DFT results

- w-Al₀.₆₇Sc₀.₃₃N:(Ti,C) with Ti substituting 4.17% of cations and C substituting 4.17% of anions, zero stress, single Al₃₀Sc₁₆Ti₂C₂N₄₆ SQS, lowest-energy unconstrained switching path found, 48 f.u. reversed: r2SCAN+rVV10 (remark: not checked against measurements) ΔEsw (switching barrier) 67.7 meV per formula unit
- wz-AlN with a cation-site Gd concentration of 8.33%, uniform switching path through layered-hexagonal, (0001) film, ε_biax = -1%, one quasirandom Al₄₄Gd₄N₄₈ cell: DFT (PBEsol) (remark: not checked against measurements) ΔEsw (switching barrier) 459.1 meV per formula unit, energy of the switched state referenced to the as-built state, dopants staying on the same sites 0.6 meV per formula unit
- HfO₂ in the polar orthorhombic Pca2_1 phase, (101) orientation, 0% biaxial strain, uniform P reversal, polar ↔ spacer layer exchange: r2SCAN+rVV10 (remark: not checked against measurements) ΔEsw (switching barrier) 75.9 meV per formula unit, ½ΔP on switching, c-axis component 54.0 μC/cm2, spontaneous polarization along the film normal 38.8 μC/cm2
- polar orthorhombic (Pca21) HfO2 with Sb on 18.8% of the cation sites and compensating vacancies on 4.69% of the O sites, stress-free, one quasi-random Hf26Sb6O61 cell, uniform polarization reversal with oxygen crossing the cation planes, through Pbcm: HSE06 on r2SCAN+rVV10 geometries (remark: not checked against measurements) ΔEsw (switching barrier) 210.6 meV per formula unit
- wz-GaN with a cation-site Sc concentration of 33.3%, (0001) film, +2% biaxial strain, one Ga₃₂Sc₁₆N₄₈ SQS, lowest-barrier unconstrained switching path found, 48 f.u.: DFT (r2SCAN) (remark: not checked against measurements) ΔEsw (switching barrier) 73.3 meV per formula unit
- Hf₀.₅Zr₀.₅O₂ (polar orthorhombic Pca2₁) doped with Mn on 3.12% of the cation sublattice and charge-balanced by vacancies on 1.56% of O sites, unstressed, one Zr₁₆Hf₁₅MnO₆₃ SQS, uniform polarization inversion, polar → tetragonal → reversed polar: DFT (r2SCAN) (remark: not checked against measurements) ΔEsw (switching barrier) 50.2 meV per formula unit, energy of the switched state referenced to the as-built state, dopants staying on the same sites 11.4 meV per formula unit, ½ΔP on switching, c-axis component 48.0 μC/cm2
- wz-AlN with a cation-site Dy concentration of 4.17%, fully relaxed, one Al₄₆Dy₂N₄₈ SQS, uniform switching through the layered hexagonal (P6_3/mmc) structure: DFT (r2SCAN) (remark: not checked against measurements) ΔEsw (switching barrier) 237.8 meV per formula unit, energy of the switched state referenced to the as-built state, dopants staying on the same sites 0.0 meV per formula unit, ½ΔP on switching, c-axis component 131.5 μC/cm2
- Pca2₁ Hf₀.₅Zr₀.₅O₂ with Al on 3.12% and Ta on 3.12% of the cation sites, fully relaxed at zero stress, one Hf₁₅Zr₁₅AlTaO₆₄ special quasirandom structure, uniform switching path that exchanges the polar and spacer layers: r2SCAN+rVV10 (remark: not checked against measurements; another path to the same state is lower) ΔEsw (switching barrier) 71.0 meV per formula unit